Computed values

Task: estimate the WC result for Pb2MoWO8 in I-4, No. 82 (remark: doubtful: it includes the strain energy of another functional's geometry).
Answer: mixing energy relative to PbWO4 and PbMoO4 in the I41/a structure 0.209 meV/atom